Calculated properties

transition-state theory on optB88-vdW//r2SCAN+rVV10 (no better than guessing on published processes) gives the initial uptake of bis(cyclopentadienyl)ruthenium after the inhibitor trimethoxy(propyl)silane (100 Pa; a full layer wherever it stays) on clean TiN(100) versus amorphous SiO₂ with a surface OH density of 4.1 per nm² (precursor at 10 Pa) (remark: r2SCAN+rVV10 missed its lab check on sticking probabilities; first steps on ideal surfaces, not a film's selectivity; one patch of a glass that a learned potential made; the limits are for a further step that takes 1 s or no time; the slab has a lower form; this approach missed its lab check on selectivity; uptake on TiN(100) may be too high) a lower limit of log10 of the uptake rate on TiN(100) over that on SiO2 (250 °C) of 39.3, a lower limit of log10 of the uptake rate on TiN(100) over that on SiO2 (350 °C) of 33.2, a upper limit of log10 of the uptake rate on TiN(100) over that on SiO2 (250 °C) of 42.9 and a upper limit of log10 of the uptake rate on TiN(100) over that on SiO2 (350 °C) of 36.2.